{"formula": "triclinic CaSi₂O₅", "case": "In on the Si site (site 5 of 5), 1/8 substitution", "xc": "DFT (PBEsol)", "substitution energy [eV]": 6.93}
{"formula": "omega-Ti", "case": "Si at a substitutional site (11-fold site), 1/36 substitution", "xc": "WC", "remark": "doubtful: it includes the strain energy of another functional's geometry", "substitution energy [eV]": -1.26}
{"formula": "trigonal SrLaPt₂P₂ (11-20)", "sg": "P-3m1", "case": "slab thickness = 4.1 Å", "xc": "DFT (PBEsol)", "surface energy [J/m2]": 1.22}
{"formula": "tetragonal Mg₂Sc₃Ag", "sg": "P4/mmm", "xc": "MACE-MPA-0 (machine-learned potential)", "shear modulus (Hill average) [GPa]": 29.53, "Young's modulus (Hill average) [GPa]": 75.20, "elastic constant C11 [GPa]": 83.88, "elastic constant C12 [GPa]": 49.75, "elastic constant C13 [GPa]": 44.77, "elastic constant C33 [GPa]": 61.29}
{"formula": "tetragonal Rb₃AuI₂ (100)", "sg": "I4/mmm", "case": "slab thickness = 5.1 Å", "xc": "WC", "electron affinity [eV]": 1.35}
{"formula": "orthorhombic Y₂Cu₂O₂SeS", "sg": "Imma", "xc": "DFT (PBEsol)", "hole mass (harmonic mean over directions) [m_e]": 0.676, "shear modulus (Hill average) [GPa]": 42.21, "Young's modulus (Hill average) [GPa]": 110.5, "highest zone-centre vibration of the computed cell [cm⁻¹]": 600.6, "energy of mixing from YCuOSe and YCuOS in the P4/nmm structure [meV/atom]": 3.832, "Poisson's ratio (Hill average)": 0.309}
{"formula": "tetragonal Hf₄MoWPb₂", "sg": "P4/mmm", "xc": "DFT (PBEsol)", "volume [Å³/atom]": 20.0}
{"formula": "Cu8In", "sg": "I4/mmm", "case": "(100) surface, 7.8 Å film", "xc": "hybrid DFT (HSE06)", "work function [eV]": 4.39}